With GFN1-xTB (tight binding), we obtain for NbW2MoS8 (niobium tungsten molybdenum sulfide) (P3m1) (-1% equibiaxial strain in (0001)) (remark: doubtful: it relaxed to a cell whose proportions differ from the given one's by over 8%) a N(E) within ~0.4 eV of EF of 0.262 states/eV per atom, an E_strained − E_unstrained of 2.068 meV atom⁻¹ and a ⟨σ∥⟩ (tension positive) of -2.100 GPa. With BLYP, we obtain for the Ni-Al compound NiAl5 (R-3c) a N(E) within ~0.4 eV of EF of 0.475 states/eV per atom. Calculations on InB5N6 (P-6m2) with PBE+D3(BJ) (remark: doubtful) yield a N(E) within ~0.4 eV of EF of 0.076 states/eV per atom. With DFT-PBEsol, we obtain for K4Pd3AuPb4 (C222) a N(E) within ~0.4 eV of EF of 0.368 states/eV per atom. Calculations on the Pt-Ni compound PtNi5 (Cmmm) (FM) with TPSS yield a N(E) within ~0.4 eV of EF of 1.423 states/eV per atom, a degree of spin polarisation around EF of -62.95 % and a largest atomic spin magnetic moment of 0.709 Bohr magnetons. Calculations on ordered W0.5Mo0.5Te2 (Pm) with DFT-r2SCAN yield a N(E) within ~0.4 eV of EF of 0.287 states/eV per atom. With PW91, we obtain for TiMoN2 (titanium molybdenum nitride) (P-3m1) (P-3m1-type order, 62% pairs of dissimilar atoms) a N(E) within ~0.4 eV of EF of 0.383 states/eV per atom. With r²SCAN+rVV10, we obtain for the Ni-Au compound NiAu (P4/mmm) (antiferromagnetic order between adjacent (100) planes) (remark: doubtful) a N(E) within ~0.4 eV of EF of 1.074 states/eV per atom. With DFT-PBEsol, we obtain for the Fe-Mn-Ni compound FeMnNi (Fmm2) (+2% [100] uniaxial strain) a N(E) within ~0.4 eV of EF of 1.377 states/eV per atom and a largest atomic spin magnetic moment of 2.075 Bohr magnetons. Calculations on L10 iron palladium (non-spin-polarized) with DFT-PBE yield a N(E) within ~0.4 eV of EF of 2.161 states/eV per atom. Calculations on η-Zn2Mg with optB86b-vdW (remark: doubtful) yield a N(E) within ~0.4 eV of EF of 0.270 states/eV per atom. With WC, we obtain for the Fe-Co-Ni compound Fe7Co5Ni2 (P2/m) a N(E) within ~0.4 eV of EF of 0.957 states/eV per atom, a degree of spin polarisation around EF of -65.95 % and a largest atomic spin magnetic moment of 2.719 Bohr magnetons. With AM05, we obtain for Zr3Mn3Bi2 (R32) (spins ferromagnetic) a N(E) within ~0.4 eV of EF of 1.062 states/eV per atom, a degree of spin polarisation around EF of -12.38 % and a largest atomic spin magnetic moment of 2.702 Bohr magnetons. Calculations on Fe3NiSi8 (iron nickel silicide) (Pmmm) with DFT-PBEsol yield a N(E) within ~0.4 eV of EF of 0.585 states/eV per atom. With DFT-PBE, we obtain for Hf3Zr3TiN7 (I4mm) (-3.6% biaxial strain in the (100) plane) a N(E) within ~0.4 eV of EF of 0.330 states/eV per atom, an E_strained − E_unstrained of 53.69 meV atom⁻¹ and a ⟨σ∥⟩ (tension positive) of -21.27 GPa. With DFT-r2SCAN, we obtain for VCoSi (vanadium cobalt silicide) (Pnma) (remark: doubtful: the average over energy may be far from the value at the Fermi level itself, and can even change the other way) a N(E) within ~0.4 eV of EF of 0.619 states/eV per atom. Calculations on ordered Co2Si0.25Ge0.75 (P-6m2) (external pressure of 5 GPa) with LAK yield a N(E) within ~0.4 eV of EF of 0.844 states/eV per atom. With DFT-PBEsol, we obtain for NbW2MoSi8 (Cmmm) (-3% biaxial strain in the (100) plane) (remark: doubtful: the average over energy may be far from the value at the Fermi level itself, and can even change the other way) a N(E) within ~0.4 eV of EF of 0.218 states/eV per atom. With DFT-PBEsol, we obtain for copper germanium telluride (Cc) a N(E) within ~0.4 eV of EF of 0.245 states/eV per atom. With DFT-r2SCAN, we obtain for SnZr2TaSe3S5 (P3m1) (in the unit cell of TaMo2SnSe3S5) a N(E) within ~0.4 eV of EF of 0.417 states/eV per atom. Calculations on Ru2CoNi2Si10 (R3m) (at 8 GPa) with DFT-r2SCAN yield a N(E) within ~0.4 eV of EF of 0.292 states/eV per atom. With DFT (LDA), we obtain for NbW2ReS8 (niobium tungsten rhenium sulfide) (Pmm2) (-0.8% equibiaxial strain in (010)) a N(E) within ~0.4 eV of EF of 0.361 states/eV per atom. With AM05, we obtain for Mg14SnSb (Amm2) a N(E) within ~0.4 eV of EF of 0.406 states/eV per atom. With DFT-PBEsol, we obtain for CuSi4 (copper silicide) (Ccce) a N(E) within ~0.4 eV of EF of 0.321 states/eV per atom. With PBE+rVV10L, we obtain for Mo2ZrVSe8 (P-3m1) a N(E) within ~0.4 eV of EF of 0.563 states/eV per atom, a degree of spin polarisation around EF of 24.02 % and a largest atomic spin magnetic moment of 1.279 Bohr magnetons. Calculations on Sr4MoFe3O12 (strontium molybdenum iron oxide) (P4/mmm) with DFT-PBEsol yield a N(E) within ~0.4 eV of EF of 0.300 states/eV per atom, a degree of spin polarisation around EF of -33.60 % and a largest atomic spin magnetic moment of 3.107 Bohr magnetons. Calculations on MoW3Se2Te6 (Pm) (+0.5% equibiaxial strain in (001)) with PBE+D3(BJ) yield a N(E) within ~0.4 eV of EF of 0.298 states/eV per atom, an E_strained − E_unstrained of 0.561 meV atom⁻¹ and a ⟨σ∥⟩ (tension positive) of 0.762 GPa. Calculations on Mo4FeS8 (molybdenum iron sulfide) (F-43m) (in the unit cell of V4FeS8) with WC yield a N(E) within ~0.4 eV of EF of 0.607 states/eV per atom, a degree of spin polarisation around EF of -12.11 % and a largest atomic spin magnetic moment of 3.096 Bohr magnetons. With DFT-PBE, we obtain for ordered Si0.25Ge1.75Mo (Pm) (+0.5% equibiaxial strain in (001)) a N(E) within ~0.4 eV of EF of 0.149 states/eV per atom, an E_strained − E_unstrained of 0.795 meV atom⁻¹ and a ⟨σ∥⟩ (tension positive) of 1.634 GPa. With DFT-PBE, we obtain for HfZr2NbO8 (hafnium zirconium niobium oxide) (C222) (remark: doubtful) a N(E) within ~0.4 eV of EF of 0.329 states/eV per atom. With DFT-PBE, we obtain for Mn2IrPd (C2/m) (+2% biaxial strain in the (001) plane) a N(E) within ~0.4 eV of EF of 0.939 states/eV per atom and a largest atomic spin magnetic moment of 3.246 Bohr magnetons. Calculations on RbOs2O6 (rubidium osmium oxide) (Fd-3m) (-2.25% equibiaxial strain in (001), other strain components zero) with WC yield a N(E) within ~0.4 eV of EF of 0.579 states/eV per atom.